* Zn2HfSiO6 in No. 146: DFT-PBEsol calculated smallest direct gap 3.331 eV
* AsS in No. 15, at p = 4.5 GPa: rev-vdW-DF2 hole mass (harmonic mean over directions) 0.564 m_e
* Ga3AlNAs3 in No. 156: DFT-PBEsol elastic Debye temperature 315.6 K
* Mg2ZnAs2 in No. 72, +3% strain applied along the [001] axis: DFT-r2SCAN energy relative to the unstrained cell 2.116 meV/atom, uniaxial stress, positive in tension 1.085 GPa
* HfSnS4 in No. 12: r2SCAN+D3(BJ) mean electron effective mass 0.47 electron masses
* Sr2SeI2 in No. 166: r2SCAN+D3(BJ) volume 38.7 Å³ per atom
* Ag2TeCl6 in No. 148, biaxially strained by +1% in the (11-20) plane, cell otherwise fixed: rev-vdW-DF2 energy relative to the unstrained cell 0.353 meV/atom, mean in-plane stress, positive in tension 0.355 GPa
* C3H12AlN in No. 160, at p = 3 GPa: r2SCAN+D3(BJ) (remark: doubtful) hole mass (harmonic mean over directions) 2.252 m_e
* Cs2RbKCd4P4 in No. 12, +1% (010) biaxial strain: PET-OMat-S (machine-learned potential) volume 32.4 Å³ per atom
* Mo3W3Si2 in No. 155, +2% (0001) biaxial strain: DFT-PBEsol density of states within about 0.2 eV of the Fermi level 0.470 states/eV per atom, energy relative to the unstrained cell 16.09 meV/atom, mean in-plane stress, positive in tension 8.669 GPa
* Cu2Ni3Sn2 in No. 8: DFT-r2SCAN volume 15.1 Å³ per atom
* Sr2CuAuO4 in No. 12: DFT-PBEsol shear modulus (Hill average) 33.82 GPa, Young's modulus (Hill average) 90.48 GPa, Poisson's ratio (Hill average) 0.338, longitudinal speed of sound in a polycrystal 4.441 km/s, transverse speed of sound in a polycrystal 2.199 km/s
* RhCo3Ni2Pt6 in No. 139: DFT-PBEsol transverse speed of sound in a polycrystal 2.694 km/s, elastic Debye temperature 379.5 K
* ZnIn4As4S in No. 160: EV93 calculated smallest direct gap 0.359 eV
* FePt2Zn in P4/mmm, +2.4% biaxial strain in the (001) plane: SOGGA volume 13.8 Å³ per atom
* Sc4Ru in No. 166: SevenNet-0 (machine-learned potential) (remark: without LO-TO splitting) highest zone-center phonon frequency 216 cm⁻¹